{"compound": "native cobalt oxide, modelled as wurtzite CoO(0001) with 5.7 bridging OH/nm²", "system": "reaction HfCp(OMe)3 → Hf(C5H5)(OMe)2* + OMe* (HfCp(OMe)3 = (cyclopentadienyl)trimethoxohafnium), in-plane cell area 1.40 nm²", "method": "optB88-vdW//r2SCAN+rVV10", "remark": "not checked against measurements; other bonds change too; this method nearly closes the oxide's gap", "reaction energy from the separated reactants to the adsorbed products, with the surface annealed [eV]": -2.11}